We ran WC on a neutral Zr vacancy (next to 8 Rh) in Zr3RuRh2 (P4/mmm) (24-atom cell) and found that its electronic density of states near the Fermi level (within about 0.4 eV) is 0.707 states/eV per atom.

We ran HSEsol on the (100) facet of tetragonal Ge4SiSn (I-4m2, #119) (film thickness: 8.2 Å, termination: H) and found that its valence band maximum below the vacuum level is 4.67 eV.